Calculated properties

Calculations on a surface W atom (bonded to 2 O and 10 W, and to Cl of the adsorbate; 1.1 Å below the adsorbate-free surface's top heavy atom) beside reacted SiMe3Cl (split into C3H9Si (on O) and Cl (on W)) on 0.5 ML O(3-fold hollow)/W(110)-(2×1) (coverage 0.88 per nm²) with r²SCAN on r²SCAN+rVV10 geometries (remark: other products may be lower) yield a Bader atomic charge q(W) in the electronic ground state of 0.74 e and an atoms-in-molecules (AIM) charge on W with the core vacancy present and its charge counted of 0.20 e.